{"compound": "Fe15RuPt40", "space_group": "P1, no. 1", "method": "r2SCAN", "atomic volume [A^3/atom]": 14.7}
{"compound": "Hf5Sn2C3", "space_group": "R-3m, no. 166", "method": "r2SCAN", "atomic volume [A^3/atom]": 16.4}